{"formula": "β-N₄Si₃", "case": "defect pair of a substitutional germanium impurity at the silicon site and a substitutional phosphorus impurity at the silicon site (Ge_Si–P_Si), charge 0, spin 1/2, about C1 symmetry, nucleus: Si with 4 N at 1.72 to 1.74 Å, 5.93 Å from the atom with the most spin", "xc": "DFT-HSE06", "remark": "this charge is never the stable one", "net spin on the atom (in its Voronoi cell) [electrons]": 0.010, "net s spin on the atom (in its PAW sphere) [electrons]": 0.003, "net p spin on the atom (in its PAW sphere) [electrons]": 0.004, "net d spin on the atom (in its PAW sphere) [electrons]": 0.001}
{"formula": "amorphous InZnO_x (In/Zn = 1/5)", "case": "Zn atom (bonded to 4 O; 3.65 Å from the defect) at an O vacancy (charge 0; the missing O was bonded to 1 In and 3 Zn; nearest metals Zn at 1.5 Å, Zn at 2.0 Å, Zn at 2.4 Å, In at 2.5 Å and Zn at 3.1 Å)", "xc": "DFT-r2SCAN", "remark": "such values missed their lab check; a learned potential made the glass", "quadrupole coupling C_Q of ⁶⁷Zn [MHz]": -8.5, "field-gradient asymmetry η": 0.75}
{"formula": "amorphous In-Ga-Zn oxide (In:Ga:Zn = 2:1:1)", "case": "O atom (bonded to 1 In, 1 Ga and 2 Zn; 2.40 Å from the defect) at an O vacancy holding one H (charge -1; as H on metal; the missing O was bonded to 1 Ga and 2 Zn; nearest metals Zn at 1.6 Å, Ga at 1.6 Å, Zn at 2.6 Å, Zn at 2.7 Å and Zn at 3.4 Å)", "xc": "DFT-r2SCAN", "remark": "not checked against measurements; a learned potential made the glass; it may ionize in a larger cell; metals trap two of the electrons, and in HSE06 such forms are almost never as stable as charge +1; without the cell's charged background, about 0.2 eV higher per unit of positive charge; with the core hole its sign may differ", "initial-state O 1s binding-energy shift (relative to its element's mean in the defect-free film) [eV]": 0.21, "initial-state O 1s binding-energy shift (relative to the same atom without the defect) [eV]": -0.23}
{"formula": "AlF₂(a) → AlF(a) + F(a) on the Rh(100) facet", "xc": "harmonic transition-state theory on rev-vdW-DF2", "remark": "this method missed its lab check on barriers", "log10 of the forward rate constant in s⁻¹ (200 °C)": 3.5, "log10 of the forward rate constant in s⁻¹ (300 °C)": 5.1, "log10 of the forward rate constant in s⁻¹ (400 °C)": 6.2, "log10 of the backward rate constant in s⁻¹ (300 °C, per site at unit coverages)": 9.8}
{"formula": "amorphous In-Zn oxide (In:Zn = 1:2)", "case": "Zn atom (bonded to 4 O; 3.93 Å from the defect) at an O vacancy (charge 0; the missing O was bonded to 2 In and 2 Zn; nearest metals In at 1.7 Å, Zn at 2.1 Å, Zn at 2.4 Å, In at 2.6 Å and Zn at 3.2 Å)", "xc": "DFT-r2SCAN", "remark": "not checked against measurements; a learned potential made the glass; it may ionize in a larger cell; with the core hole its sign may differ", "initial-state Zn 1s binding-energy shift (relative to its element's mean in the defect-free film) [eV]": -0.12, "initial-state Zn 1s binding-energy shift (relative to the same atom without the defect) [eV]": -0.03}
{"formula": "adsorbed MoO₂Cl₂ on graphite(0001)", "case": "non-dissociative adsorption, θ = 0.77 nm⁻²", "xc": "rev-vdW-DF2//r²SCAN+rVV10", "remark": "not checked against measurements", "adsorption energy (negative if bound) [eV]": -0.40}
{"formula": "bare Cu2O(111)", "case": "Zn atom (in C2H5Zn; bonded to C, and to 2 O and Cu of the surface) of reacted ZnEt2 (split into C2H5Zn (on Cu and O) and C2H5O (with O from the slab, with no bond to the surface)), coverage 0.81 per nm²", "xc": "r²SCAN on r²SCAN+rVV10 geometries", "remark": "another termination may be more stable; the surface is metastable, as it has a lower form; includes a rearrangement of the slab; other products may be lower", "Bader charge of Zn (ground state) [e]": 1.00, "Bader charge of Zn (with the core hole, counting its charge) [e]": 1.52, "adsorbate's gain of Bader electrons with the core hole (which overstates the charge transfer)": 0.28}
{"formula": "zinc-blende BP", "sg": "No. 216", "case": "substitutional molybdenum impurity at the boron site (Mo_B), charge-neutral paramagnetic centers with 1 unpaired electron, N_def = 1×10^20 cm^-3", "xc": "r²SCAN + T-matrix and Boltzmann transport", "remark": "this method missed its lab check; leaves out scattering by the defect's spin or reorientation; rough, as its electronic state depends on the k-points", "mean phonon-defect scattering rate from the mass change alone (1.5 THz) [ns⁻¹]": 0.30, "mean phonon-defect scattering rate from the mass change alone (2 THz) [ns⁻¹]": 1.1, "mean phonon-defect scattering rate from the mass change alone (3 THz) [ns⁻¹]": 9.5, "mean phonon-defect scattering rate from the mass change alone (4 THz) [ns⁻¹]": 84, "mean phonon-defect scattering rate from the mass change alone (6 THz) [ns⁻¹]": 180, "mean phonon-defect scattering rate from the mass change alone (8 THz) [ns⁻¹]": 80}
{"formula": "rutile O₂Sn", "case": "defect pair of a substitutional gallium impurity at the tin site and a substitutional tantalum impurity at the tin site (Ga_Sn–Ta_Sn), ground-state structure at each charge state q", "xc": "DFT-HSE06", "remark": "not checked against measurements", "transition level above valence band (+1/0) [eV]": 0.34, "pressure coefficient of the transition level's height above the valence band (+1/0) [meV/GPa]": -8, "pressure coefficient of the transition level's depth below the conduction band (+1/0) [meV/GPa]": 63}
{"formula": "amorphous GaZnO_x (Ga/Zn = 2/1)", "case": "Ga atom (bonded to 4 O at 1.83 to 1.93 Å), non-defective cell, melt-quench realization 6", "xc": "HSE06 on r²SCAN geometries", "remark": "such values missed their lab check; a learned potential made the glass", "quadrupole coupling C_Q of ⁷¹Ga [MHz]": 19.9}
{"formula": "reaction Cu(Me-amd)* + H* → Cu* + HMe-amd* on Al/Cu-terminated θ-CuAl2(101)", "case": "HMe-amd: N,N'-dimethylacetamidine, Me-amd: N,N'-dimethylacetamidinate", "xc": "harmonic transition-state theory on r²SCAN+rVV10//rev-vdW-DF2", "remark": "the same calculation in rev-vdW-DF2 missed its lab check on barriers", "log10 of the forward rate constant in s⁻¹ (200 °C, per site at unit coverages)": -2.3, "log10 of the forward rate constant in s⁻¹ (300 °C, per site at unit coverages)": 0.4, "log10 of the forward rate constant in s⁻¹ (400 °C, per site at unit coverages)": 2.3, "log10 of the backward rate constant in s⁻¹ (300 °C, per site at unit coverages)": 7.1}
{"formula": "the reaction SiH2I2* → SiHI2* + H* on Si-terminated C54-TiSi2(111) precovered with 15.4 F per nm²", "case": "1.36 nm² cell", "xc": "RPBE//rev-vdW-DF2", "remark": "the surface itself rearranges; the layer rearranges into a lower form than its reference; the layer has a lower arrangement that the search missed; counts from the reactant's rearranged layer; the top may be too high, as its layer is in a higher form than the reactant's; may include a further rebuilding of the surface; the reactant is unbound in this method, so this means little", "activation barrier from the adsorbed reactant [eV]": 1.33}
{"formula": "gaseous AlMe(NHtBu)", "case": "name: (tert-butylamido)(methyl)aluminium", "xc": "binary-encounter-Bethe (BEB) theory on G0W0 levels//ωB97X-D3(BJ)", "remark": "not checked against measurements", "electron energy at the peak of the ionization cross section [eV]": 68}
{"formula": "B substituting for Si at the Σ3 (112)[1-10] symmetric tilt grain boundary in diamond-cubic Si", "case": "charge state -1, one solute atom per 1.45 nm²", "xc": "DFT-PBEsol", "remark": "not checked against measurements; no finite-size charge correction; its zero is rough, as the thin grains aren't like the bulk", "segregation energy from a substitutional site in bulk Si (negative if bound) (most stable site) [eV]": -0.22}
{"formula": "short-circuited capacitor of tetragonal P4mm PbZr₀.₅Ti₀.₅O₃(001) with TiN(001) electrodes", "case": "17 cation planes thick, ending in (Zr,Ti)O2, ordered alloy, rock-salt TiN strained to fit the film, abrupt single-domain model", "xc": "PBEsol on r²SCAN+rVV10 geometries", "remark": "the same calculation in r2SCAN+rVV10 missed its lab check; the electrode is strained by up to 5.5%; carriers spilled into the film in r2SCAN+rVV10, so barriers and fields reflect a pinned band edge, not the interface; includes any change in the interface's bonding", "change in the electron barrier on polarization switching (pointing away from the electrode minus toward it) [eV]": 0.52}
{"formula": "the gas-phase dissociative electron attachment e⁻ + Mo(C4H6)(CO)2 → Mo(CO)2⁻ + 1,3-C4H6", "case": "ligand: butadiene", "xc": "CCSD(T)//ωB97X-D3(BJ)", "remark": "not checked against measurements", "thermochemical threshold energy at 0 K [eV]": 1.67}
{"formula": "amorphous In-Ga-Zn oxide (In:Ga:Zn = 1:1:2)", "case": "O atom (bonded to 1 In and 2 Ga; 3.48 Å from the defect) at an O vacancy (charge 0; the missing O was bonded to 2 Ga and 1 Zn; nearest metals Zn at 1.5 Å, Ga at 1.8 Å, Ga at 2.1 Å, Zn at 3.1 Å and Zn at 3.3 Å)", "xc": "LAK on r²SCAN geometries", "remark": "such values missed their lab check; a learned potential made the glass; includes a lasting rearrangement of the glass", "quadrupole coupling C_Q of ¹⁷O [MHz]": 5.10}
{"formula": "otherwise clean Ge(001)-2×1 under −3.0% in-plane strain", "case": "reaction PH2* → PH* + H* (decomposition of an adsorbed fragment; the group's H moves to a surface Ge atom that is two bonds from its site, and its P atom bonds to a surface Ge atom that is two bonds from its site) at the two atoms of one dimer (Ge-PH2 and Ge-H), surface cell area 2.41 nm²", "xc": "transition-state theory on RPBE//r²SCAN+rVV10", "remark": "r2SCAN+rVV10 missed its lab check on barriers; may be too high, as neighbouring dimers tilt alike at a saddle", "log10 of the rate constant of crossing the barrier in s⁻¹ (300 °C)": 3.4, "log10 of the rate constant of crossing the barrier in s⁻¹ (400 °C)": 4.9, "log10 of the rate constant of crossing the barrier in s⁻¹ (500 °C)": 5.9}
{"formula": "the gas-phase abstraction HfF4 + GeH3 → HfF3 + GeH3F", "xc": "transition-state theory with Eckart tunneling on ωB97M-V//ωB97X-D3(BJ)", "remark": "not checked against measurements; strong spin-orbit coupling is left out", "log10 of the rate constant in cm³ molecule⁻¹ s⁻¹ (100 °C, high-pressure limit)": -27.4, "log10 of the rate constant in cm³ molecule⁻¹ s⁻¹ (200 °C, high-pressure limit)": -23.7, "log10 of the rate constant in cm³ molecule⁻¹ s⁻¹ (300 °C, high-pressure limit)": -21.6, "log10 of the rate constant in cm³ molecule⁻¹ s⁻¹ (400 °C, high-pressure limit)": -20.3}
{"formula": "zinc-blende Si₀.₅Ge₀.₅", "case": "tungsten interstitial (Wᵢ), alloy with ordered site occupancies, in the most stable geometry found along its diffusion pathway", "xc": "DFT-PBEsol", "remark": "not checked against measurements", "relaxation volume (charge 0) [Å³]": 3.8}
{"formula": "gas-phase dissociative electron attachment e⁻ + InCl2(NMe3) → InCl2⁻ + NMe3", "xc": "CCSD(T)//ωB97X-D3(BJ)", "remark": "not checked against measurements", "thermochemical threshold energy at 0 K [eV]": -2.14}
{"formula": "Ti-doped Zn₂SnO₄ (P₄₁₂₂), 6.25% Ti_Zn, 1.5×10²¹ cm⁻³", "case": "dopants: neutral and periodic, site neighbors: 6 O, lattice: undoped r2SCAN, site symmetry: 2, SOC: off", "xc": "HSE06 on r²SCAN geometries", "remark": "this method missed its lab check", "optical effective mass of the electrons [m_e]": 0.456, "unscreened plasma energy [eV]": 2.16}
{"formula": "GaN", "case": "defect pair of a substitutional boron impurity at the gallium site and a substitutional manganese impurity at the gallium site (B_Ga–Mn_Ga), charge +1, spin 3/2, about C1 symmetry, nucleus: Mn with 4 N at 1.87 to 1.94 Å, part of the defect and with the most spin", "xc": "PBEsol on HSE06 geometries", "remark": "transition-metal guests' couplings missed their lab check; the orbital term is left out, and may be large", "isotropic ⁵⁵Mn hyperfine coupling a [MHz]": -81.8, "axial ⁵⁵Mn hyperfine coupling b (A∥ = a + 2b) [MHz]": -23.9}
{"formula": "hydroxylated monoclinic ZrO2(-111), with 4.5 bridging OH per nm²", "case": "P atom (bonded to 3 O and C) of intact adsorbed BuPO3H2, coverage 0.75 per nm²", "xc": "PBEsol ΔSCF on r²SCAN+rVV10 geometries", "remark": "not checked against measurements; at best metastable, as a reacted form is lower", "core-level P 2p3/2 binding-energy shift (relative to P bonded to 3 O and C in gaseous BuPO3H2) [eV]": -1.09}